{"compound": "Rh6Ti5Zr", "space_group": "Cmmm, #65", "method": "r2SCAN meta-GGA", "magnetic moment per atom [μ_B/atom]": 0.17}
{"compound": "Sn2NpRbBr8", "space_group": "P2/m, #10", "method": "r2SCAN+rVV10", "magnetic moment per atom [μ_B/atom]": 0.33}
{"compound": "MgTiVP3O12", "space_group": "Cc, #9", "method": "r2SCAN+U", "magnetic moment per atom [μ_B/atom]": 0.11}
{"compound": "In2CrF4", "space_group": "P2/m", "method": "r2SCAN+U+rVV10", "magnetic moment per atom [μ_B/atom]": 0.00}